intermetallic NbWMo (P3m1, trigonal), -3% (0001) biaxial strain; PET-OMat-S (machine-learned potential); average volume per atom: 16.3 Å³/atom
potassium ruthenium sulfide (KRu<sub>2</sub>S<sub>6</sub>) (Fd-3m, cubic); DFT (PBE); crystal density: 3.466 g/cm^3; mean nearest-neighbour (NN) spacing: 2.455 Å; lattice parameter along the a axis: 11.84 Å; Ru-site bond length averaged over the 6 nearest neighbours: 2.337 Å
MgCaF4 (Cmmm); DFT (PBE); crystal density: 2.818 g/cm^3; mean nearest-neighbour (NN) spacing: 2.063 Å; lattice parameter along the a axis: 6.978 Å; unit cell dimension b: 7.127 Å; unit-cell edge length c: 3.326 Å; Ca-site bond length averaged over the 6 nearest neighbours: 2.260 Å
Na<sub>5</sub>InSe<sub>2</sub>S<sub>2</sub> (P2<sub>1</sub>, monoclinic), -1% axial strain in the [001] direction; PET-MAD-S 1.6 (machine-learned potential); average volume per atom: 24.7 Å³/atom